Simulation summary

H at the asymmetric 82° grain boundary (-1 3 -2)/(-1 0 1) in C54 TiSi2, lowest arrangement found, 4.97 solute atoms per nm², with a the shortest axis and c the longest by r²SCAN (remark: not checked against measurements) → mean segregation energy per solute atom (segregated state minus most stable site in bulk TiSi2) -0.39 eV